WMoO4 [P-421m] was studied in DFT (PBE), where its ρ_calc equals 8.408 g/cm³, its average nearest-neighbour interatomic distance equals 1.993 Å, its cell parameter a equals 4.951 Å, its lattice parameter c equals 5.541 Å and its ⟨d⟩ from the Mo site to its 6 NNs equals 2.065 Å.